Compound	Space group	System	Theory	Remark	Result	measured
Y2NCl3	Pbcn	O incorporated on the Cl sublattice (3-fold site), 1 in 12	PBEsol	-	substitution energy 0.96 eV	-
Pt4Ni3Ga(100) surface	I4/mmm	5.8 Å film	PBEsol	-	net moment 0.29 μB/atom	-
Pt2AgSe4	I41/amd	S incorporated on the Se sublattice, 1 in 16	r²SCAN	-	density of states within about 0.4 eV of the Fermi level 0.463 states/eV per atom	-
ordered Mg0.5Hg0.5S	I-42d	Br incorporated on the S sublattice, 1 in 16	MACE-MPA-0+D3(BJ) (machine-learned potential)	-	substitution energy -0.37 eV	-
Ga2BP3	P3m1	neutral vacancy on the P sublattice (next to 1 B), 24-atom cell, from the pure elements	PET-OMat-S+D3(BJ) (machine-learned potential)	-	defect formation energy 2.76 eV	-
Rb2CuVS4	Fddd	(010) surface, 16.6 Å film	r²SCAN	-	calculated band gap 0.71 eV	-
MoRuIr6Co4	P-1	-	vdW-DF-cx	-	density of states within about 0.4 eV of the Fermi level 1.174 states/eV per atom; spin polarisation near the Fermi level -7.27 %; largest spin moment on one atom 0.706 μB	-
BaSi2	P6/mmm	Eu incorporated on the Ba sublattice, 1 in 12	PBEsol+D3(BJ)+U	-	density of states within about 0.4 eV of the Fermi level 0.523 states/eV per atom; spin polarisation near the Fermi level -0.10 %; net spin moment of the cell 7.029 μB; largest spin moment on one atom 6.724 μB	-
LaZn2In(001) surface	Pmma	23.0 Å film	GAM	-	density of states within about 0.2 eV of the Fermi level 0.529 states/eV per atom	-
NiGaF6	R-3	Cd incorporated on the Ga sublattice, 1 in 4	r²SCAN	doubtful	substitution energy 3.54 eV	-
BaMg4In8	C2/m	neutral H interstitial, 26-atom cell	r²SCAN	-	largest shift of a host atom 0.159 Å	-
IrCo8(001) surface	I4/mmm	7.0 Å film	HSE06	doubtful: it includes the strain energy of another functional's geometry	surface energy 1.95 J/m2	-
MgZrZn2	Fm-3m	(110) surface, 20.7 Å film	HSE06	-	work function 4.34 eV	-
Tl3TaS4	I-43m	Hg incorporated on the Tl sublattice, 1 in 12	r²SCAN	-	calculated widest gap near the Fermi level 1.521 eV; calculated gap between filled and empty levels 0.346 eV	undoped Tl3TaS4 (I-43m): band gap = 2.6 eV
merenskyite (PdTe2)	-	Au incorporated on the Pd sublattice, 1 in 9	HSE06	-	substitution energy 1.22 eV	-
Ga3NPSb	P3m1	-	r²SCAN	-	density of states within about 0.2 eV of the Fermi level 0.145 states/eV per atom	-
CaTi2N3	Immm	-	LDA	-	density of states within about 0.2 eV of the Fermi level 0.372 states/eV per atom	-
Ir5CoAl4(110) surface	P4/mmm	4.2 Å film	HSE06	-	net moment 0.32 μB/atom	-
Fe3Pt2Ni(110) surface	P4/mmm	3.7 Å film	r²SCAN	-	density of states within about 0.2 eV of the Fermi level 0.769 states/eV per atom; largest spin moment on one atom 3.386 μB	-
epsilon-InSe	P-6m2	Sc substituting for Se (site 2 of 2), 1 in 16	r2SCAN+rVV10	doubtful: the moment doesn't fit the electron count, so bands are partly filled on this k-mesh	net spin moment of the cell 0.558 μB; largest spin moment on one atom 0.325 μB	-
MgYPt2	P4/mmm	(110) surface, 4.9 Å film	TM	-	density of states within about 0.2 eV of the Fermi level 0.431 states/eV per atom	-
HfNb5C4(100) surface	C2/m	6.6 Å film	HSE06	-	calculated band gap 0.00 eV	-
GdZnSn2(101) surface	P4/nmm	11.9 Å film	r²SCAN	-	net moment 1.81 μB/atom	-
LiBa5Nb4O15	R-3m	-	r2SCAN+D3(BJ)	-	energy of formation -3.18 eV/atom	-